DFT results

K2(OH)Cl (P21/m) / DFT-r2SCAN / shortest O–H distance: 0.96 Å / shortest K–O distance: 2.55 Å / shortest H–Cl distance: 2.91 Å
U<sub>2</sub>CeTl<sub>2</sub>S<sub>6</sub> (C2/m, No. 12) / r²SCAN+rVV10 / formation energy per atom: -1.55 eV/atom
ZnCeCsTe<sub>3</sub> (Cmcm, No. 63) / r²SCAN+rVV10 / E<sub>hull</sub>: 0.0 meV/atom / E<sub>coh</sub>: 3.70 eV/atom / density: 5.31 g/cm3 / SOC-corrected formation energy: -1.301 eV/atom
Ag<sub>2</sub>La<sub>2</sub>O<sub>2</sub>TeS (P4mm, No. 99) / DFT-r2SCAN / splitting of the top two valence bands: 0.00 eV
Ga<sub>3</sub>IrSc<sub>4</sub> (P4/mmm, No. 123) / DFT-r2SCAN / Bader partial charge averaged over Sc sites: 1.46 e / Bader partial charge averaged over Ir sites: -1.95 e / Bader partial charge averaged over Ga sites: -1.30 e
MoLaCa<sub>2</sub>O<sub>6</sub> (P-1, No. 2) / r²SCAN+U / elastic stiffness C24: -2.5 GPa / elastic stiffness C25: -5.2 GPa / elastic stiffness C26: 4.7 GPa / elastic stiffness C34: -4.2 GPa / elastic stiffness C35: 6.3 GPa / elastic stiffness C36: 1.1 GPa
Na<sub>2</sub>Si<sub>3</sub>P<sub>3</sub> (C2/m, No. 12) / r²SCAN + SOC / band gap E<sub>g</sub> including spin-orbit coupling (r2SCAN): 1.45 eV
SnSr<sub>2</sub>Se<sub>3</sub> (C2/c, No. 15), 119Sn Mössbauer effect / r²SCAN+rVV10 / Sn isomer shift δ (vs. CaSnO<sub>3</sub> or SnO<sub>2</sub>): 3.82 mm/s / quadrupole splitting (QS) at the Sn site: 0.79 mm/s / electric field gradient V<sub>zz</sub> at Sn: -9.52 ×10²¹ V/m² / quadrupole asymmetry parameter for tin: 0.05
Ta<sub>2</sub>TiMg<sub>2</sub>N<sub>6</sub> (C2/m, No. 12) / r²SCAN shifted to the HSE06 gap / long-wavelength limit of the optical refractive index n<sub>∞</sub>: 2.90 / optical dielectric constant: 8.42 / index of refraction at 589 nm: 3.25 / optical anisotropy Δn in the long-wavelength limit: 0.545 / Δn at 589 nm: 0.746 / lowest photon energy with direct absorption coefficient α<sub>dir</sub> ≥ 1 μm⁻¹: 2.64 eV
Mg2NbVO6 (R3) / r²SCAN+U shifted to the HSE06 gap / n(E ⊥ c) at 589 nm: 2.17 / index of refraction along c at a wavelength of 589 nm: 2.14
C<sub>18</sub>H<sub>15</sub>N<sub>3</sub>O<sub>4</sub> (P-1, No. 2) / r²SCAN + SOC / valence-band spin splitting Δ<sub>v</sub>: 0.00 meV / spin-splitting parameter α of the valence band: 0.00 eV Å / magnitude of the conduction-band spin splitting: 0.00 meV / k-linear conduction-band spin-splitting coefficient: 0.00 eV Å
In<sub>2</sub>ScBiS<sub>6</sub> (P2<sub>1</sub>/m, No. 11) / r²SCAN + SOC / valence-band spin splitting Δ<sub>v</sub>: 0.00 meV / spin-splitting parameter α of the valence band: 0.00 eV Å / magnitude of the conduction-band spin splitting: 0.00 meV / k-linear conduction-band spin-splitting coefficient: 0.00 eV Å
ScAuBaTe<sub>2</sub>Se (Cmcm, No. 63) / r²SCAN+rVV10 / density: 7.03 g/cm3
C<sub>12</sub>H<sub>18</sub>N<sub>8</sub>O<sub>2</sub> (P-1, No. 2) / r²SCAN+rVV10 shifted to the HSE06 gap / lowest photon energy with direct absorption coefficient α<sub>dir</sub> ≥ 1 μm⁻¹: 5.18 eV / computed absorption onset energy minus bandgap: 0.12 eV / lowest photon energy with direct absorption coefficient α<sub>dir</sub> ≥ 10 μm⁻¹: 5.25 eV / absorption coefficient at 589 nm from direct transitions: 0.00 per μm / ideal solar conversion efficiency of a 0.5 micron thick PV cell without phonon-assisted absorption: 0.0 %
Sn<sub>3</sub>NiLa<sub>2</sub> (Cm, No. 8) / DFT-r2SCAN (remark: metallic, and in good metals electrons carry most of the heat) / K/G: 2.13 / longitudinal acoustic velocity: 3.83 km s⁻¹ / v<sub>t</sub>: 2.06 km s⁻¹ / average sound velocity: 2.30 km s⁻¹ / Debye temperature θ<sub>D</sub>: 231 K / theoretical minimum κ<sub>L</sub>: 0.51 W/(m·K)
Hf<sub>2</sub>SiAs<sub>3</sub> (P-4m2, No. 115) / DFT-r2SCAN / bare plasma frequency ω<sub>pl</sub>: 3.87 eV / rms electron group velocity at E<sub>F</sub>: 6.18 ×10⁵ m/s / product of electrical resistivity ρ and carrier mean free path λ: 22.5 ×10⁻¹⁶ Ω m² / ω<sub>p</sub>,min: 1.95 eV / largest intraband plasma frequency: 4.54 eV / ρλ product along the best axis: 16.9 ×10⁻¹⁶ Ω m²
Sn<sub>2</sub>Pt<sub>5</sub>Y (Immm, No. 71) / DFT-r2SCAN / Bader partial charge averaged over Y sites: 1.84 e / Bader partial charge averaged over Pt sites: -0.78 e / Bader partial charge averaged over Sn sites: 1.03 e
In<sub>5</sub>PdLa (P4/mmm, No. 123) / DFT-r2SCAN / B<sub>0</sub>: 66 GPa
Ti2Co4Ga3 (P-3m1) / DFT-r2SCAN / elastic stiffness C11: 284 GPa / elastic stiffness C12: 104 GPa / elastic stiffness C13: 73.4 GPa / elastic stiffness C33: 339 GPa / elastic stiffness C44: 45.8 GPa / elastic stiffness C14: 33.7 GPa
CmPd3 (Pm-3m) / DFT-r2SCAN / formation energy per atom: -0.83 eV/atom
MnCuIO<sub>6</sub> (P4<sub>2</sub>nm, No. 102) / DFT-r2SCAN / formation energy per atom: -0.86 eV/atom
NH<sub>4</sub>Fe(HCO<sub>2</sub>)Cl<sub>2</sub> (C2/c, No. 15) / r²SCAN+U+rVV10 / 2p-projected electron count per N site in the occupied bands: 4.2 / DOS-weighted average of E − E<sub>VBM</sub> over occupied N 2p states: -8.49 eV / 1s-projected electron count per H site in the occupied bands: 0.5 / DOS-weighted average of E − E<sub>VBM</sub> over occupied H 1s states: -8.26 eV / 3d-projected electron count per Fe site in the occupied bands: 6.2 / DOS-weighted average of E − E<sub>VBM</sub> over occupied Fe 3d states: -3.34 eV
GaTaTiC (P6<sub>3</sub>mc, No. 186) / DFT-r2SCAN / abs(C<sub>Q</sub>) for Ta: 618 MHz / highest NQR transition frequency for Ta: 133 MHz / electric field gradient V<sub>zz</sub> at Ga: -14.2 ×10²¹ V/m² / quadrupole asymmetry parameter for gallium: 0.00 / abs(C<sub>Q</sub>) for Ga: 58.7 MHz / highest NQR transition frequency for Ga: 29.4 MHz
Al<sub>4</sub>Au<sub>3</sub>NiY<sub>2</sub> (P-4m2, No. 115) / DFT-r2SCAN / V/N: 18.7 Å³ per atom
Zn<sub>2</sub>RaSi<sub>2</sub>O<sub>7</sub> (Cmcm, No. 63) / DFT-r2SCAN / effective mass of electrons along the crystallographic c axis: 0.39 m_0 / electron mass parallel to the b-axis: 0.39 m_0 / electron effective mass along the a axis: 0.42 m_0
PtY<sub>4</sub>AsSe<sub>2</sub> (P2/m, No. 10) / DFT-r2SCAN / V/N: 24.5 Å³ per atom
Zn<sub>6</sub>RuNi<sub>5</sub> (Cmmm, No. 65) / DFT-r2SCAN / V/N: 11.9 Å³ per atom
MgGeIrO6 (P-31c) / DFT-r2SCAN / absolute local spin moment on Ir including SOC: 0.94 Bohr magnetons / absolute local spin moment on O including SOC: 0.15 Bohr magnetons
CsNpVCl6 (P312) / DFT-HSE06 / computed minimum direct band gap: 3.81 eV
Al<sub>4</sub>PdLa<sub>2</sub>Ge<sub>2</sub> (I4/mmm, No. 139) / DFT-r2SCAN / maximum ρλ over the transport axes: 57.7 ×10⁻¹⁶ Ω m²
PuBaNa<sub>2</sub>Cl<sub>8</sub> (P2/m, No. 10) / r²SCAN+U / E<sub>hull</sub>: 68 meV/atom / density: 3.22 g/cm3
Fe<sub>2</sub>TmO<sub>4</sub> (C2/m, No. 12) / r²SCAN+U / Bader partial charge averaged over Tm sites: 2.21 e / Bader partial charge averaged over Fe sites: 1.66 e / Bader partial charge averaged over O sites: -1.38 e